Computed values

CoIrNiRuSi8 (P2/m, no. 10) was studied in PET-OMat-S (machine-learned potential), where its compression modulus equals 160 GPa.
Within PBE, Al6As5P (P31m) is found to have a compression modulus of 70 GPa.